Calculated properties

At the r2SCAN level, ZnNa$_2$Cl$_2$Br$_2$ (No. 65) shows a volume per atom of 24.9 A^3/atom.